HSE03 run on ordered SnS0.5Se0.5 (No. 11), sheet, layer count 2 finished: IP = 4.6 eV
PBE+rVV10L run on AlCl3 (aluminum chloride) (No. 12), sheet, layer count 4 finished: IP = 7.8 eV
PBE run on BiSbBr6, sheet finished: IP = 6.9 eV
PBE run on YLuN2 (yttrium lutetium nitride) (No. 123), (110) surface, 7.1 Å thick film finished: IP = 3.1 eV